Pt8Ge (space group I4/mmm), (001) surface plane, film 5.9 angstroms in thickness | MACE-MPA-0 (machine-learned potential) | surface energy: 1.77 J/m²
Rh2FeS4 (space group I41/amd), Ni replacing Fe, 1 of 4 replaced | PBEsol | density of states within about 0.4 eV of the Fermi level: 0.527 states/eV per atom
Y2LaMg5 (space group I4/mmm), neutral Y vacancy, 40-atom supercell | r²SCAN (remark: doubtful: the average over energy may be far from the value at the Fermi level itself, and can even change the other way) | density of states within about 0.4 eV of the Fermi level: 0.720 states/eV per atom
InScYN3 (space group Imm2), neutral In vacancy, 30-atom supercell | PBEsol | mean outward shift of the defect site's first shell of neighbours: 0.138 Å | largest shift of a host atom: 0.153 Å
Zn7Se5Te2 (space group R3m), P replacing Se (site 2 of 5), 1 of 15 replaced | r2SCAN+D3(BJ)-ATM | substitution energy: 1.74 eV
AgYSeTe (space group Cmm2), neutral Y interstitial, 32-atom supercell | optB88-vdW | calculated widest gap near the Fermi level: 0.787 eV | calculated gap between filled and empty levels: 0.000 eV
TiTa3C4, film with its surfaces parallel to the (11-20) planes, approx. thickness: 8 Å, orientation: {110} (parent cubic basis), substitution: W for outermost Ta | HSE06 | work function: 4.47 eV
Ga7In2BN10 (space group P1) | PBEsol (remark: doubtful: it relaxed to a cell whose proportions differ from the given one's by over 8%) | energy of mixing from InGa4N5 and InB4N5 in the Cm structure: 46.12 meV/atom | hole mass (harmonic mean over directions): 0.366 m_e
Al2Ni (space group Immm) | TM (remark: doubtful: it includes the strain energy of another functional's geometry) | formation energy: -0.38 eV per atom
Sn6AuNi (space group C2/m), (100) surface plane, film 9.4 angstroms in thickness | HSE06 | calculated band gap: 0.00 eV
AgAu (space group Pmma), (001) surface plane, film 15.0 angstroms in thickness | vdW-DF-cx (remark: doubtful: it includes the strain energy of another functional's geometry) | surface energy: 1.41 J/m²
Sc3BiC (space group R-3m) | HSEsol | calculated band gap: 0.00 eV
Pt2Hf2S3Se5, freestanding sheet | HSE06 | calculated widest gap near the Fermi level: 1.346 eV | calculated gap between filled and empty levels: 1.346 eV
HgMnK2Cl6 (space group P-1) | GAM (remark: not the ground state) | magnetic moment: 0.50 μB per atom
Ru3V (space group P63/mmc), (0001) surface plane, film 6.3 angstroms in thickness | r²SCAN | surface energy: 2.51 J/m²
Co2PdAl3 (space group P4/mmm), (110) surface, 7.9 Å film | r²SCAN | mean distance to the nearest neighbour: 2.469 Å | distance between the film's outermost nuclei: 6.143 Å | shortest distance between two atoms: 2.403 Å